DFT results

* orthorhombic HfSiGe₂O₈ [Cmm2]: mBEEF theoretical band gap Eg 3.0 eV
* tetragonal PdSr₂H₄ [I4/mmm], constrained to the Ba₂PdH₄ lattice: SCAN theoretical band gap Eg 1.0 eV
* trigonal Al₂B₆N₅P₃ [P3m1]: HSE theoretical band gap Eg 0.8 eV
* Cu2SiS3 [Cmc21]: SCAN theoretical band gap Eg 1.5 eV [measured: Cu2SiS3 (phase not stated): band gap 2.56 eV]
* orthorhombic HgSrBaP₂ [Cmc2₁]: r2SCAN0+SOC theoretical band gap Eg 1.8 eV
* CdHg5S4Te2 [P3m1], +2% uniaxial strain along [11-20]: GGA-PBEsol theoretical band gap Eg 0.0 eV
* SrYAl2 [Amm2], on the lattice of SrCaAl2: HSE theoretical band gap Eg 0.0 eV
* tetragonal MgP₂ [I4₁22]: DFT-LDA theoretical band gap Eg 1.2 eV
* tetragonal Mg₃BN₃ [P4/mmm], +2% uniaxial deformation along [001], cell otherwise fixed: HSE theoretical band gap Eg 1.4 eV
* monoclinic ZrIn₂F₆ [C2/m], uniaxial strain ε = +1% along [100]: SCAN+rVV10 theoretical band gap Eg 3.0 eV
* rhombohedral In₆Cd₃SrO₁₂Te [R3m]: HSE theoretical band gap Eg 1.9 eV
* orthorhombic ordered Ga₀.₅Al₀.₅N [Pmmn], +1.5% shear deformation between [010] and [001]: TASK theoretical band gap Eg 3.6 eV